Computed values

With OFR2, we obtain for a Bi_Sn center in Pt2Sn3 [R-3c] (1 out of 18) (remark: doubtful: it includes the strain energy of another functional's geometry) a substitutional energy of 0.42 eV.